r2SCAN run on AgZnGaSe3 in No. 8, (0 1 0) surface, 4.0 Å thick finished: electron affinity = 3.47 eV
EV93 run on BaZn2Sb2 in No. 62, (0 1 0) surface, 9.0 Å thick finished: electron affinity = 2.48 eV
PBEsol+D3(BJ) run on In4AlN5 in No. 119, (1 0 0) surface, 6.9 Å thick (remark: doubtful: the cells may differ in a second way, such as a distortion that only some of them made, so their differences needn't come from the stated change) finished: electron affinity = 4.65 eV
HSE06 run on CsCoF3 in No. 194, (11-20) surface, 9.3 Å thick finished: electron affinity = 1.89 eV
r2SCAN run on FePb2C6N6 in No. 147, two-dimensional (2D) nanosheet, number of layers: 2 finished: electron affinity = 0.75 eV
r²SCAN+rVV10 run on Al5P4Sb in No. 82, (1 0 0) surface, 13.3 Å thick finished: electron affinity = 4.37 eV
r²SCAN+rVV10 run on BaCaBiBr in No. 166, (10-11) surface, 9.0 Å thick finished: electron affinity = 1.90 eV
TASK run on PbSnSTe in No. 11, (0 1 0) surface, 6.5 Å thick finished: electron affinity = 3.35 eV
HSE06 run on Mg2MnCl6, neutral magnesium antisite on the chlorine site (next to 2 Mg and 1 Mn) in a sheet, supercell of 27 atoms (remark: doubtful) finished: electron affinity = 3.11 eV
rVV10 run on In2HfSe3 in No. 11, two-dimensional (2D) nanosheet, 1L finished: electron affinity = 3.76 eV
PBEsol run on CsGaCl3 in No. 2, (0 1 0) surface, 13.3 Å thick finished: electron affinity = 2.11 eV
r²SCAN+rVV10 run on MgCd2O3 in No. 9, (0 1 0) surface, 5.2 Å thick finished: electron affinity = 4.05 eV
LDA run on Ba2CdB2O6, (100) film, about 8 Å thick finished: electron affinity = 1.88 eV
PBEsol run on In4PAsSb2 in No. 156, (11-20) surface, 6.6 Å thick finished: electron affinity = 4.28 eV
TPSS run on PbCN2 in No. 62, two-dimensional (2D) nanosheet, 1L finished: electron affinity = 2.06 eV
PBEsol run on CsHg2GaSe4, thin (001)-oriented layer, ca. 9 Å thick, in the ordered crystal's own setting finished: electron affinity = 3.91 eV